Computed values

Co (Fm-3m), indium impurity atom on the (111) facet, surface: vicinal (332) (unreconstructed), step: B (close-packed, triangular microfacet), terrace width: 11.3 Å, line density: 1 In/7.3 Å of step, site: substitutional In_Co (top layer, mid-terrace) | DFT-PBEsol | In magnetic moment: 0.1 Bohr magnetons